Computed values

| Crystal | System | Functional | Remark | Result |
|---|---|---|---|---|
| gas-phase reaction SiH2(CH3)2 → C2H6 + SiH2 | - | ωB97M-V//PBE0-D3(BJ) | not checked against measurements | ΔHr(T = 298 K) 270.5 kJ mol⁻¹ |
| gas-phase reaction Ag(OEt) → AgH + MeCHO | - | ωB97M-V//PBE0-D3(BJ) | not checked against measurements | 298 K reaction enthalpy 22.5 kJ mol⁻¹; ΔrG (298 K, 1 bar) -19 kJ mol⁻¹; ΔrG (500 K, 1 bar) -48 kJ mol⁻¹; ΔrG (700 K, 1 bar) -77 kJ mol⁻¹ |
| gas-phase reaction MoO2Br2 + C6H5OH → MoO2(OC6H5)Br + HBr | second reactant: a molecular model of a phenolic hydroxyl; surface modeled: an oxidised carbon mask, or a resist | ωB97M-V//ωB97X-D3(BJ) | not checked against measurements | ΔHr(T = 298 K) 14.6 kJ mol⁻¹; molar Gibbs energy change on reaction at 100 °C and a pressure of 1 bar 22.2 kJ mol⁻¹; molar Gibbs energy change on reaction at 200 °C and a pressure of 1 bar 25.0 kJ mol⁻¹; molar Gibbs energy change on reaction at 300 °C and a pressure of 1 bar 27.8 kJ mol⁻¹; molar Gibbs energy change on reaction at 400 °C and a pressure of 1 bar 30.7 kJ mol⁻¹ |
| gas-phase ligand exchange Ir(acac)(CO)2 + Al(C2H5)3 → Ir(C2H5)(CO)2 + Al(C2H5)2(acac) | acac: acetylacetonate | PBE0-D3(BJ)//ωB97X-D3(BJ) | not checked against measurements | ΔHr(T = 298 K) -99.6 kJ mol⁻¹ |